V8Se3S (I4mm) was studied in MS-PBEl (remark: doubtful: it includes the strain energy of another functional's geometry), where its mixing enthalpy with respect to P4/nmm V2Se and P4/nmm V2S equals -0.700 meV atom⁻¹.